First-principles data

When L12 Pt3Ga (Pm-3m) is calculated with GGA-PBEsol, the bulk modulus is 249 GPa.